* CsCuRhF6 in Imma: hybrid DFT (HSE06) theoretical band gap 3.26 eV
* Hf4SnC2P in P-6m2: DFT (r2SCAN) electric field gradient V_zz at Sn -30.7 ×10²¹ V/m², (V_xx − V_yy)/V_zz at the Sn site 0.00, electric field gradient V_zz at C 0.20 ×10²¹ V/m², (V_xx − V_yy)/V_zz at the C site 0.00, electric field gradient V_zz at P 0.09 ×10²¹ V/m², (V_xx − V_yy)/V_zz at the P site 0.00